* clean Pt(111) surface, N atom (bonded to 2 H and C) of intact adsorbed aniline, θ = 0.94 nm⁻²: r2SCAN ΔSCF on r2SCAN+rVV10 geometries (remark: not checked against measurements) core-level N 1s binding-energy shift (relative to N bonded to 2 H and C in gaseous aniline, after adding the adsorbate-free surface's work function) -0.16 eV, initial-state part of the N 1s shift (relative to N bonded to 2 H and C in gaseous aniline, after adding the adsorbate-free surface's work function) 2.52 eV, final-state (screening) part of the N 1s shift (relative to N bonded to 2 H and C in gaseous aniline, after adding the adsorbate-free surface's work function) -2.68 eV